Q: What does r²SCAN give for hexagonal Be3Ir2Dy in P6/mmm (remark: 4f moments left out; the magnetic order is undecided)?
A: The largest atomic magnetic moment is 0.10 Bohr magnetons, the Js is 0.06 T, the magnitude of the spin polarization at the Fermi level is 14 % and the min(E_non-FM) − EFM is 1.9 meV per magnetic atom.

Task: estimate the PBEsol result for cubic InY3N in Pm-3m.
Answer: E_form -1.1 eV per atom

Q: What does LDA give for tetragonal LiCsCl2 in P4/nmm?
A: The absorption length at 30.4 nm (TDDFT) is 154.5 nm, the absorption length at 58.4 nm (TDDFT) is 11.3 nm, the reflectivity at 30.4 nm (TDDFT) is 0.30 %, the reflectivity at 58.4 nm (TDDFT) is 9.9 % and the optical penetration depth at 30.4 nm divided by that at 58.4 nm is 13.7.

Task: estimate the r2SCAN+rVV10 result for CaScSbTe in P4/mmm.
Answer: net magnetization 0.0 μB per atom

Q: What does r²SCAN give for tetragonal Al2IrMn in P4/mmm?
A: The average volume per atom is 14 Å³ per atom.

Task: estimate the r²SCAN result for monoclinic Si12O23 in P2_1 (remark: or more).
Answer: electron effective mass in the heaviest direction 50 m0 and hole effective mass in the heaviest direction 50 m0

Q: What does r2SCAN with independent particles and r2SCAN's gap give for monoclinic Sn2CdMgP4 in Pc?
A: The independent-particle electronic dielectric constant is 9.34 and the polarization-dependent absorption edge shift is 0.12 eV.

Q: What does r²SCAN give for monoclinic SbO3H in Cc?
A: The Fröhlich energy-loss rate per hot electron is 15.561 eV/ps, the hot-electron polar optical phonon emission time is 4.6 fs, the hot-electron mass is 0.457 m0 and the inverse effective dielectric constant (1/ε∞ − 1/ε_0) for carrier cooling is 0.1650.

Q: What does r2SCAN+rVV10 give for trigonal PdKIO6 in P312?
A: The net magnetization is 0.0 μB per atom.

Task: estimate the r2SCAN+rVV10 result for RbAgHfTe3 in P21/m.
Answer: mass per unit volume 6.57 g/cm³, energy above the convex hull of competing phases -17 meV atom⁻¹ and cohesive energy per atom 3.94 eV per atom

Task: estimate the r2SCAN, averaged at 300 K result for tetragonal ZrSrO3 in I4/mcm.
Answer: ⟨mh*⟩ 2.56 m0

Q: What does r²SCAN give for MoPtSi in Pnma?
A: The E_form is -0.5 eV per atom.

Task: estimate the HSE06 result for LiInSnO4 in Imma.
Answer: average volume per atom 13 Å³ per atom

Task: estimate the PBEsol against the same mixture result for trigonal Al6Cu5Ni in P-3m1 (compare: mixture).
Answer: formation energy with respect to competing phases (PBEsol) 51 meV atom⁻¹

Q: What does r2SCAN+rVV10 give for LaAsTe in Pnma?
A: The mass per unit volume is 6.64 g/cm³, the energy above the convex hull of competing phases is -58 meV atom⁻¹ and the cohesive energy per atom is 4.79 eV per atom.

Task: estimate the GW (G₀W₀@r2SCAN) result for rhombohedral RhCaRbH6 in R3m (start: r²SCAN).
Answer: calculated bandgap 5.4 eV